AlN, O atom occupying a N lattice site complexed with a Sc atom occupying an Al lattice site, charge 0, spin 1/2, about C1 symmetry, nucleus: Al with 4 N at 1.87 to 1.91 Å, 3.0 Å from the atom with the most spin | DD-PBE0 on HSE06 geometries (remark: the isotropic part lacks core polarization) | isotropic ²⁷Al hyperfine coupling a -6.62 MHz | axial ²⁷Al hyperfine coupling b (A∥ = a + 2b) 3.74 MHz
α-Al2O3 (R-3c), Ru on Al's site, charge +2, spin 3/2, about C3 symmetry, nucleus: Al with 6 O at 1.84 to 1.96 Å, 3.33 Å from the atom with the most spin, mean of 3 alike | PBEsol on HSE06 geometries (remark: the isotropic part lacks core polarization) | isotropic ²⁷Al hyperfine coupling a 2.29 MHz | axial ²⁷Al hyperfine coupling b (A∥ = a + 2b) 0.86 MHz